Simulation summary

polar orthorhombic (Pca21) Hf0.5Zr0.5O2 with Se on 1.56% of the anion sites, stress-free, one quasi-random Hf16Zr16O63Se cell, uniform polarization reversal through the tetragonal structure
functional: LDA
remark: the same calculation in r2SCAN+rVV10 missed its lab check; the tetragonal structure is distorted; real films switch at far lower fields
E_c,int from the path's maximum slope, forward direction: 17.7 MV/cm
intrinsic E_c from the steepest slope of the path (backward): 16.0 MV/cm

polar orthorhombic ZrO2 (space group Pca2_1) with 6.25% of the cations replaced by La and 3.12% of the anions replaced by Cl, stress-free, one quasi-random Zr30La2O62Cl2 cell, uniform polarization reversal with oxygen crossing the cation planes, through Pbcm
functional: r²SCAN
remark: the same calculation in r2SCAN+rVV10 missed its lab check; real films switch at far lower fields
E_c,int from the path's maximum slope, forward direction: 13.2 MV/cm
intrinsic E_c from the steepest slope of the path (backward): 11.6 MV/cm

HfO2 (polar orthorhombic Pca2₁) doped with Tb on 12.5% of the cation sublattice and charge-balanced by vacancies on 3.12% of O sites, stress-free, one quasi-random Hf28Tb4O62 cell, uniform polarization reversal with oxygen crossing the cation planes, through Pbcm
functional: GGA-PBEsol
remark: the same calculation in r2SCAN+rVV10 missed its lab check; real films switch at far lower fields
E_c,int from the path's maximum slope, forward direction: 22.5 MV/cm
intrinsic E_c from the steepest slope of the path (backward): 29.2 MV/cm

polar Pca2₁ phase of ZrO2 with 6.25 cat.% Y and 3.12 cat.% Mo, stress-free, one quasi-random Zr29Y2MoO64 cell, uniform polarization reversal through the tetragonal structure
functional: r²SCAN+rVV10
remark: this method missed its lab check; real films switch at far lower fields
E_c,int from the path's maximum slope, forward direction: 8.2 MV/cm
intrinsic E_c from the steepest slope of the path (backward): 8.2 MV/cm

polar orthorhombic (Pca21) HfO2 with Sr on 6.25% of the cation sites and Mo on 6.25% of the cation sites, stress-free, one quasi-random Hf28Sr2Mo2O64 cell, uniform polarization reversal through the tetragonal structure
functional: r²SCAN
remark: the same calculation in r2SCAN+rVV10 missed its lab check; real films switch at far lower fields
E_c,int from the path's maximum slope, forward direction: 5.2 MV/cm
intrinsic E_c from the steepest slope of the path (backward): 7.3 MV/cm

wurtzite GaN alloyed with Zn and Zr at 8.33% and 8.33% of the cation sites, respectively, (0001) film at 0% biaxial strain, one quasi-random Ga40Zn4Zr4N48 cell, uniform polarization reversal through the layered hexagonal structure
functional: GGA-PBEsol
remark: the same calculation in r2SCAN+rVV10 missed its lab check; real films switch at far lower fields
E_c,int from the path's maximum slope, forward direction: 34.9 MV/cm
intrinsic E_c from the steepest slope of the path (backward): 34.7 MV/cm

wurtzite AlN alloyed with Be and Zr at 16.7% and 16.7% of the cation sites, respectively, stress-free, one quasi-random Al32Be8Zr8N48 cell, uniform polarization reversal through the layered hexagonal structure
functional: LDA
remark: the same calculation in r2SCAN+rVV10 missed its lab check; real films switch at far lower fields
E_c,int from the path's maximum slope, forward direction: 16.4 MV/cm
intrinsic E_c from the steepest slope of the path (backward): 15.7 MV/cm

Ce-alloyed polar Pca2₁ Hf0.5Zr0.5O2 with Ce on 12.5% of cation sites, (001) film at -2% biaxial strain, one quasi-random Hf14Zr14Ce4O64 cell, uniform polarization reversal with oxygen crossing the cation planes, through Pbcm
functional: r²SCAN
remark: the same calculation in r2SCAN+rVV10 missed its lab check; real films switch at far lower fields
E_c,int from the path's maximum slope, forward direction: 15.8 MV/cm
intrinsic E_c from the steepest slope of the path (backward): 16.0 MV/cm

wurtzite AlN alloyed with Zn and Ti at 8.33% and 8.33% of the cation sites, respectively, (0001) film at 0% biaxial strain, one quasi-random Al40Zn4Ti4N48 cell, uniform polarization reversal through the layered hexagonal structure
functional: r²SCAN+rVV10
remark: this method missed its lab check; real films switch at far lower fields
E_c,int from the path's maximum slope, forward direction: 31.7 MV/cm
intrinsic E_c from the steepest slope of the path (backward): 30.9 MV/cm

polar Pca2₁ phase of ZrO2 with 6.25 cat.% La and 6.25 cat.% Nb, (001) film at 0% biaxial strain, one quasi-random Zr28La2Nb2O64 cell, uniform polarization reversal with the polar and spacer layers swapping roles
functional: GGA-PBEsol
remark: the same calculation in r2SCAN+rVV10 missed its lab check; real films switch at far lower fields
E_c,int from the path's maximum slope, forward direction: 6.2 MV/cm
intrinsic E_c from the steepest slope of the path (backward): 6.8 MV/cm

polar orthorhombic Hf0.5Zr0.5O2 (space group Pca2_1) with 12.5% of the cations replaced by Ta and 6.25% of the anions replaced by N, stress-free, one quasi-random Hf14Zr14Ta4O60N4 cell, uniform polarization reversal with the polar and spacer layers swapping roles
functional: r²SCAN+rVV10
remark: this method missed its lab check; another path to the same state is lower; real films switch at far lower fields
E_c,int from the path's maximum slope, forward direction: 14.0 MV/cm
intrinsic E_c from the steepest slope of the path (backward): 9.8 MV/cm

HfO2 (polar orthorhombic Pca2₁) doped with Mg on 6.25% of the cation sublattice and charge-balanced by vacancies on 3.12% of O sites, (001) film at -2% biaxial strain, one quasi-random Hf30Mg2O62 cell, uniform polarization reversal with oxygen crossing the cation planes, through Pbcm
functional: LDA
remark: the same calculation in r2SCAN+rVV10 missed its lab check; real films switch at far lower fields
E_c,int from the path's maximum slope, forward direction: 27.4 MV/cm
intrinsic E_c from the steepest slope of the path (backward): 17.6 MV/cm